| compound | symmetry | system | method | remark | result |
|---|---|---|---|---|---|
| c-boron nitride | - | diffusion of interstitial silicon, path: the lowest for long-range travel, charge 0 | r2SCAN meta-GGA | a rival form or path lies close; not checked against measurements | activation energy for migration under hydrostatic strain, volume change -1.5% 5.890 eV; activation energy for migration under hydrostatic strain, volume change +1.5% 5.686 eV; diffusion barrier with -2% equibiaxial strain applied in the (001) plane (most favourable orientation) 6.561 eV; diffusion barrier with +2% equibiaxial strain applied in the (001) plane (most favourable orientation) 5.794 eV; diffusion barrier for the most favourable orientation under uniaxial [110] loading, strain -1% 5.650 eV; diffusion barrier for the most favourable orientation under uniaxial [110] loading, strain +1% 5.440 eV |
| anatase titanium(IV) oxide | I4₁/amd | diffusion of interstitial helium, path: the lowest for long-range travel, charge 0 | r2SCAN meta-GGA | not checked against measurements | activation energy for migration under hydrostatic strain, volume change -1.5% 0.225 eV; activation energy for migration under hydrostatic strain, volume change +1.5% 0.176 eV; migration energy at -2% biaxial strain in the (001) plane 0.184 eV; migration energy at +2% biaxial strain in the (001) plane 0.273 eV; diffusion barrier for the most favourable orientation under uniaxial [100] loading, strain -1% 0.196 eV; diffusion barrier for the most favourable orientation under uniaxial [100] loading, strain +1% 0.214 eV |
| cubic yttrium sesquioxide | - | migration of the C_O–V_O pair, path: the lowest for long-range travel, charge -2 | r2SCAN meta-GGA | a rival form or path lies close; a doubtful electronic state; not checked against measurements | activation energy for migration under hydrostatic strain, volume change -1.5% 2.350 eV; activation energy for migration under hydrostatic strain, volume change +1.5% 2.193 eV; diffusion barrier with -2% equibiaxial strain applied in the (001) plane (most favourable orientation) 2.238 eV; diffusion barrier with +2% equibiaxial strain applied in the (001) plane (most favourable orientation) 2.016 eV; diffusion barrier for the most favourable orientation under uniaxial [110] loading, strain -1% 2.248 eV; diffusion barrier for the most favourable orientation under uniaxial [110] loading, strain +1% 2.203 eV |
| fluorite calcium difluoride | - | diffusion of interstitial gallium, path: the lowest for long-range travel, charge +3 | r2SCAN meta-GGA | depends on the cell's size; a rival form or path lies close; not checked against measurements | activation energy for migration under hydrostatic strain, volume change -1.5% 1.914 eV; activation energy for migration under hydrostatic strain, volume change +1.5% 1.668 eV; diffusion barrier with -2% equibiaxial strain applied in the (001) plane (most favourable orientation) 1.982 eV; diffusion barrier with +2% equibiaxial strain applied in the (001) plane (most favourable orientation) 1.483 eV; diffusion barrier for the most favourable orientation under uniaxial [110] loading, strain -1% 1.765 eV; diffusion barrier for the most favourable orientation under uniaxial [110] loading, strain +1% 1.640 eV |
| hexagonal lanthanum sesquioxide | - | migration of the Be_La–V_La pair, path: the lowest for long-range travel within one plane, charge -4 | r2SCAN meta-GGA | the pair may not be bound; a rival form or path lies close; not checked against measurements | activation energy for migration under hydrostatic strain, volume change -1.5% 0.938 eV; activation energy for migration under hydrostatic strain, volume change +1.5% 0.658 eV; migration energy at -2% biaxial strain in the (001) plane 1.044 eV; diffusion barrier for the most favourable orientation under uniaxial [100] loading, strain -1% 0.743 eV; diffusion barrier for the most favourable orientation under uniaxial [100] loading, strain +1% 0.701 eV |
| gallium monophosphide | - | diffusion of interstitial antimony, path: the lowest for long-range travel, charge +1 | r2SCAN meta-GGA | a rival form or path lies close; not checked against measurements | activation energy for migration under hydrostatic strain, volume change -1.5% 1.231 eV; activation energy for migration under hydrostatic strain, volume change +1.5% 1.290 eV; diffusion barrier with -2% equibiaxial strain applied in the (001) plane (most favourable orientation) 1.407 eV; diffusion barrier with +2% equibiaxial strain applied in the (001) plane (most favourable orientation) 1.423 eV; diffusion barrier for the most favourable orientation under uniaxial [110] loading, strain -1% 1.255 eV; diffusion barrier for the most favourable orientation under uniaxial [110] loading, strain +1% 1.278 eV |
| bixbyite scandium sesquioxide | - | migration of the F_O–V_O pair, path: the lowest for long-range travel, charge +3 | r2SCAN meta-GGA | the pair may not be bound; a rival form or path lies close; not checked against measurements | activation energy for migration under hydrostatic strain, volume change -1.5% 1.179 eV; activation energy for migration under hydrostatic strain, volume change +1.5% 1.061 eV; diffusion barrier with -2% equibiaxial strain applied in the (001) plane (most favourable orientation) 1.163 eV; diffusion barrier with +2% equibiaxial strain applied in the (001) plane (most favourable orientation) 0.965 eV; diffusion barrier for the most favourable orientation under uniaxial [110] loading, strain -1% 1.142 eV; diffusion barrier for the most favourable orientation under uniaxial [110] loading, strain +1% 1.104 eV |
| platinum | - | migration of the Mo_Pt–V_Pt pair, path: the lowest for long-range travel | DFT (PBEsol) | an unconfirmed saddle; this method missed its lab check | activation energy for migration under hydrostatic strain, volume change -1.5% 2.833 eV; activation energy for migration under hydrostatic strain, volume change +1.5% 2.648 eV; diffusion barrier with -2% equibiaxial strain applied in the (111) plane (most favourable orientation) 2.700 eV; diffusion barrier with +2% equibiaxial strain applied in the (111) plane (most favourable orientation) 2.545 eV; diffusion barrier for the most favourable orientation under uniaxial [100] loading, strain -1% 2.700 eV; diffusion barrier for the most favourable orientation under uniaxial [100] loading, strain +1% 2.628 eV |
| zircon (ZrSiO₄) | - | diffusion of interstitial nickel, path: the lowest for long-range travel along one line, charge +2 | r2SCAN meta-GGA | the supercell may bias an open shell's anisotropy; a doubtful electronic state; not checked against measurements | activation energy for migration under hydrostatic strain, volume change -1.5% 0.827 eV; activation energy for migration under hydrostatic strain, volume change +1.5% 0.722 eV; migration energy at -2% biaxial strain in the (001) plane 0.952 eV; migration energy at +2% biaxial strain in the (001) plane 0.585 eV; diffusion barrier for the most favourable orientation under uniaxial [100] loading, strain -1% 0.860 eV; diffusion barrier for the most favourable orientation under uniaxial [100] loading, strain +1% 0.772 eV |
| zinc telluride | - | diffusion of interstitial oxygen, path: the lowest for long-range travel, charge 0 | r2SCAN meta-GGA | not checked against measurements | activation energy for migration under hydrostatic strain, volume change -1.5% 0.861 eV; activation energy for migration under hydrostatic strain, volume change +1.5% 0.869 eV; diffusion barrier with -2% equibiaxial strain applied in the (001) plane (most favourable orientation) 0.808 eV; diffusion barrier for the most favourable orientation under uniaxial [110] loading, strain -1% 0.866 eV; diffusion barrier for the most favourable orientation under uniaxial [110] loading, strain +1% 0.881 eV |
| columbium | - | migration of the In_Nb–V_Nb pair, path: the lowest for long-range travel | DFT (PBEsol) | this method makes the host too soft in shear; a rival form or path lies close; this method missed its lab check | activation energy for migration under hydrostatic strain, volume change -1.5% 0.698 eV; activation energy for migration under hydrostatic strain, volume change +1.5% 0.697 eV; diffusion barrier with -2% equibiaxial strain applied in the (110) plane (most favourable orientation) 0.641 eV; diffusion barrier with +2% equibiaxial strain applied in the (110) plane (most favourable orientation) 0.626 eV; diffusion barrier for the most favourable orientation under uniaxial [100] loading, strain -1% 0.683 eV; diffusion barrier for the most favourable orientation under uniaxial [100] loading, strain +1% 0.673 eV |
| metallic silver | - | vacancy-mediated vanadium diffusion on the silver sublattice, path: the lowest for long-range travel | DFT (PBEsol) | a rival form or path lies close; this method missed its lab check | activation energy for migration under hydrostatic strain, volume change -1.5% 0.915 eV; activation energy for migration under hydrostatic strain, volume change +1.5% 0.859 eV; diffusion barrier with -2% equibiaxial strain applied in the (111) plane (most favourable orientation) 0.918 eV; diffusion barrier with +2% equibiaxial strain applied in the (111) plane (most favourable orientation) 0.815 eV; diffusion barrier for the most favourable orientation under uniaxial [100] loading, strain -1% 0.859 eV; diffusion barrier for the most favourable orientation under uniaxial [100] loading, strain +1% 0.825 eV |